Computed values

- Co2(TeO3)Cl2 in P2_1/m, #11: Boltzmann equation in r²SCAN+U+rVV10 (remark: without scattering by spins) lattice thermal conductivity in its worst direction at 300 K by the Boltzmann equation in r2SCAN+U 1.33 W/(m K), ratio of the lattice thermal conductivity in r2SCAN+U with dispersion forces at 300 K in the best direction to that in the worst 2.7, mean lattice thermal conductivity at 300 K by the Boltzmann equation in r2SCAN+U 2.76 W/(m K)
- Mg3NiO4 in Pm-3m, #221, temperature: 300: Boltzmann equation in r²SCAN+U (remark: without scattering by spins) lattice thermal conductivity in its worst direction at 300 K by the Boltzmann equation in r2SCAN+U 39.15 W/(m K), ratio of the best direction's lattice thermal conductivity to the worst's at 300 K by the Boltzmann equation in r2SCAN+U 1.00
- delafossite copper scandium oxide in R-3m, #166, temperature: 300: Boltzmann equation in r²SCAN+U lattice thermal conductivity in its worst direction at 300 K by the Boltzmann equation in r2SCAN+U 20.92 W/(m K), mean width of the phonons, as a share of their frequency, at 300 K by the Boltzmann equation in r2SCAN+U 1.55 %, share of the lattice thermal conductivity that is tunnelling between modes at 300 K by the Boltzmann equation in r2SCAN+U 0.60 %
- Mg3VO4 in Pm-3m, #221, temperature: 300: Boltzmann equation in r²SCAN+U (remark: without scattering by spins) lattice thermal conductivity in its worst direction at 300 K by the Boltzmann equation in r2SCAN+U 44.59 W/(m K), ratio of the best direction's lattice thermal conductivity to the worst's at 300 K by the Boltzmann equation in r2SCAN+U 1.00
- MgNiO2 in P4/mmm, #123, temperature: 300: Boltzmann equation in r²SCAN+U (remark: without scattering by spins) lattice thermal conductivity in its worst direction at 300 K by the Boltzmann equation in r2SCAN+U 42.66 W/(m K), ratio of the best direction's lattice thermal conductivity to the worst's at 300 K by the Boltzmann equation in r2SCAN+U 1.10
- Rb4Cu6O5 in P-62c, temperature: 300: Boltzmann equation in r²SCAN+U lattice thermal conductivity in its worst direction at 300 K by the Boltzmann equation in r2SCAN+U 0.37 W/(m K), mean width of the phonons, as a share of their frequency, in r2SCAN+U at 300 K 6.5 %, share of the lattice thermal conductivity that is tunnelling between modes in r2SCAN+U at 300 K 47 %